First-principles data

| Crystal | Space group | System | Theory | Remark | top zone-centre optical mode [cm-1] |
|---|---|---|---|---|---|
| HfTiZr₂O₈ | Imm2 | - | PBEsol | without LO-TO splitting | 787 |
| VMoF6 | R-3 | +0.75% uniaxial strain along [11-20] | HISS | without LO-TO splitting | 659 |
| AlBN₂ | Pm | +2.4% (100) biaxial strain | rev-vdW-DF2 | without LO-TO splitting | 1399 |
| WO₂Cl₂ | Pmc2₁ | -2% (100) biaxial strain | r2SCAN+rVV10 | without LO-TO splitting | 1039 |
| Al₂PtNb | P4/mmm | -0.75% [001] uniaxial strain | PBEsol | without LO-TO splitting | 342 |
| Pb3Hg5S6Se2 | P3m1 | on the lattice of Cd3Hg5S6Se2 | PBEsol | without LO-TO splitting | 306 |
| ZnAgSrSi₂ | I4̄m2 | - | HSE12s | without LO-TO splitting | 420 |
| SnAlCuSe₄ | I4̄ | +2% (001) biaxial strain, out-of-plane dimension fixed | PBEsol | without LO-TO splitting | 333 |